Q: What does DFT-PBEsol give for Rb2Si2Se5 (C2/c) (-2.4% biaxial strain in the (001) plane)?
A: The mean atomic volume is 31.3 A^3/atom.

Q: What does MACE-MPA-0 (machine-learned potential) give for InFe2Ti (P4/mmm)?
A: The enthalpy of formation is 0.00 eV/atom.

Q: What does DFT (LDA) give for GaIr4Mn3 (Pmmm) ((001) biaxial strain, ε = -2.4%) (remark: doubtful)?
A: The magnetization M is 0.42 Bohr magnetons per atom.

Q: What does DFT-PBEsol give for NiSr2O3I (P4/nmm)?
A: The enthalpy of formation is -1.96 eV/atom.